DFT results

Q: What does MACE-MPA-0 (machine-learned potential) give for AuAg7InSb (Pm) (remark: without LO-TO splitting)?
A: The top zone-centre optical mode is 147 1/cm.

Q: What does PBEsol give for BaAl$_{2}$ZrO$_{6}$ (P4/mmm)?
A: The volume per atom is 10 A^3/atom.

Task: estimate the PBEsol result for SiSn (R3m).
Answer: theoretical density 4.530 g/cc, ⟨d$_{NN}$⟩ 2.593 Å, lattice parameter a 4.234 Å, unit-cell edge length c 52.00 Å and mean distance d$_{avg}$ of the 4 nearest atoms from the Sn site 2.595 Å

Q: What does PBEsol give for a sheet of HfTeSe2 (remark: doubtful: it includes the strain energy of another functional's geometry)?
A: The heat of formation is -0.9 eV/atom.

Q: What does PBE+D3(BJ) give for LaBiAl2O6 (P4/nbm)?
A: The calculated direct gap E$_{g}$,dir is 3.230 eV.

Q: What does PET-OMAD-S (machine-learned potential) give for Ti$_{5}$CoSb$_{2}$ (I4/mcm) (+3% biaxial strain in the (100) plane)?
A: The total energy per atom referenced to zero strain is 18.73 meV atom⁻¹ and the mean in-plane stress σ$_{∥}$ (positive = tensile) is 5.718 GPa.

Task: estimate the SevenNet-l3i5 (machine-learned potential) result for Ca2RuNbO6 (P4/mmm).
Answer: volume per atom 13 A^3/atom

Q: What does PBEsol give for Zn$_{2}$SSe (Pmn2$_{1}$) (+1.6% biaxial strain in the (010) plane, other dimensions held)?
A: The lowest ω$_{opt}$(Γ) (< 0 if imaginary) is 58.35 1/cm.